Simulation summary

rhombohedral ScHf₄N₅ (No. 166), carbon interstitial defect
functional: r²SCAN
ΔM_tot of the cell on adding one C atom: 0.00 μB

monoclinic Ba₂Hf₃O₈ (No. 12), carbon interstitial defect
functional: r²SCAN
ΔM_tot of the cell on adding one C atom: 2 μB

3R delafossite YCuO₂, carbon interstitial defect
functional: r²SCAN
ΔM_tot of the cell on adding one C atom: 2 μB

tetragonal CaRu₂B₂ (No. 139), carbon interstitial defect
functional: PBEsol
ΔM_tot of the cell on adding one C atom: 0.00 μB